{"compound": "MgMnO3", "space_group": "R-3", "method": "r2SCAN", "net magnetization [μ_B/atom]": 0.00}